Calculated properties

Calculations on the (101) surface of Cr8Rh in I4/mmm (10.8 Å film) with PBEsol yield a surface energy γ of 3.39 J m⁻².
With GW (G0W0@PBEsol), we obtain for MgCdZn2Se3S in Cm a calculated energy gap of 2.25 eV.
Calculations on the (110) PtGaAl4 surface in I41/amd (8.4 Å thin film) with LDA (remark: doubtful: it includes the strain energy of another functional's geometry) yield a surface energy γ of 1.48 J m⁻².
Calculations on a neutral H vacancy defect (site 2 of 2) in dimagnesium cobalt pentahydride in P4/nmm (32-atom host supercell, chemical potentials taken from the elemental phases) with PET-OMat-S (machine-learned potential) yield a ΔEf of 0.89 eV.
Calculations on the (11-20) Ba4CaTe5 surface in R-3m (7.2 Å thin film) with HISS yield a valence band maximum below the vacuum level of 4.27 eV.
Calculations on an Ag-on-Mo substitution in TiWMo2Si8 in P4/mmm (1-in-8 replacement) with r2SCAN+rVV10 yield a substitution energy E_sub of 4.40 eV.
Calculations on a sheet of Sn2GeS2Se4 with PBEsol yield an electron affinity χ of 5.45 eV.
With PBEsol, we obtain for VCrMnGe in F-43m (remark: doubtful) a volume of 11.9 A^3/atom.
With r2SCAN+rVV10, we obtain for Zr2Co2Al in P4/mbm an E_f of -0.33 eV/atom.
With HSE06, we obtain for a neutral Al vacancy (site 3 of 4) in FeAl5 in P21/m (36-atom cell, Fe-rich) (remark: doubtful: it includes the strain energy of another functional's geometry) a ΔEf of 1.41 eV.
Calculations on the (100) surface of LaAu2Ag2 in I4/mmm (4.0 Å film) with EV93 yield a vacuum work function of 3.46 eV.
Calculations on a neutral As vacancy defect (next to 2 Al and 2 In) in In3AlAs4 in Amm2 (32-atom host supercell, chemical potentials taken from the elemental phases) with r2SCAN+D3(BJ) yield a ΔEf of 3.57 eV.
With r²SCAN, we obtain for an Al-on-Fe substitution in FeCo3PtNi3 in R-3m (1-in-4 replacement) a substitution energy E_sub of -0.79 eV.
With HSE06, we obtain for a Mg-on-Al substitution in aluminium orthovanadate in P2/c (1-in-4 replacement) a calculated max. energy gap near EF of 1.871 eV, a calculated occupied-unoccupied gap of 1.871 eV, a total spin moment ms of the cell of 1 Bohr magnetons and a maximum local spin moment of 0.467 Bohr magnetons.
With r²SCAN, we obtain for an Al-on-Ga substitution (10-fold site) in Mg6Ga5N in R-3c (1-in-10 replacement) a substitution energy E_sub of 0.41 eV.
Calculations on GdYSc2O6 in Pmn21 with optB88-vdW+U yield a magnetic moment per atom of 0.70 μ_B/atom.
With PET-MAD-S 1.6 (machine-learned potential), we obtain for Ta2V3Re6Si in Amm2 an E_f of -0.37 eV/atom.
With PBEsol, we obtain for a neutral P vacancy (site 3 of 3) in In6NP5 in Pmm2 (24-atom cell, from the pure elements) a ΔEf of 2.12 eV.
Calculations on the (10-10) Pd6SnTe2 surface in P-62m (6.4 Å thin film) with r²SCAN (remark: doubtful: it includes the strain energy of another functional's geometry) yield a surface energy γ of 0.70 J m⁻².
Calculations on the (100) WCr5 surface in C2/m (8.6 Å thin film) with PET-OMat-S (machine-learned potential) yield a surface energy γ of 3.20 J m⁻².
Calculations on a neutral Cs vacancy defect in CsRbLa2O4 in P-6m2 (32-atom host supercell, chemical potentials taken from the elemental phases) with r2SCAN+D4 yield a ΔEf of 3.26 eV.
With HSE06, we obtain for N substituting for Te in rock-salt GaTe in Fm-3m (1 in 16) a substitution energy E_sub of 1.90 eV.
With r2SCAN+rVV10, we obtain for a Rh-on-Pt substitution in platinum(IV) selenide in R-3m (1-in-8 replacement) a calculated occupied-unoccupied gap of 0.000 eV.
With MS-B86bl, we obtain for Zr3TaSe7Te in Cm a D(E) averaged from about 0.4 eV below to about 0.4 eV above EF of 0.324 states/eV per atom.